At the r²SCAN level, the (10-1) surface plane of monoclinic GdTa3O9 (P21/m) (outermost layer 2 O, subsurface Gd and O) shows a site-projected magnetic moment of the outermost Gd atoms of 6.78 Bohr magnetons.
At the r²SCAN level, the (100) surface plane of orthorhombic PuWC2 (Pnma) (outermost layer C, subsurface C and PuW) shows a site-projected magnetic moment of the outermost Pu atoms of 4.33 Bohr magnetons.
According to r2SCAN+rVV10, the (021) surface plane of orthorhombic MnF5 (Pnma) (outermost layer a half layer of F, subsurface F, 2 F, Mn, 2 F, a half layer of F and F) (remark: The electron affinity lies outside the usual range, so it may be wrong) has a site-projected magnetic moment of the outermost Mn atoms of 1.65 Bohr magnetons.
According to r2SCAN+rVV10, the (001) surface plane of monoclinic rhenium oxide tetrafluoride (C2/c) (outermost layer F (out of ReF2), subsurface O, F, Re, 2 F, F, F, ReF (out of ReF2), F, O, O, F, ReF2, O, F, F, Re, F, 2 F, 2 F, F, Re, F, F, O, ReF2 and F) has a site-projected magnetic moment of the outermost Re atoms of 0.34 Bohr magnetons.
At the r²SCAN level, the (001) surface plane of orthorhombic YCo2In (Pmma) (outermost layer In, subsurface Y) shows a site-projected magnetic moment of the outermost Co atoms of 1.80 Bohr magnetons.
According to r2SCAN+U, the (100) surface plane of monoclinic CsCrP2O7 (P21/c) (outermost layer O, subsurface O) has a site-projected magnetic moment of the outermost Cr atoms of 2.36 Bohr magnetons.
At the r2SCAN+U level, the (101) surface plane of orthorhombic NaCrF6 (Pnma) (outermost layer 2 F (out of 3 F), subsurface F, F (out of 3 F) and Cr) shows a site-projected magnetic moment of the outermost Cr atoms of 0.84 Bohr magnetons.
According to r2SCAN+U, the (103) surface plane of triclinic K2Mn(SO4)2·2H2O (P-1) (outermost layer O4H, subsurface OH) has a site-projected magnetic moment of the outermost Mn atoms of 4.17 Bohr magnetons.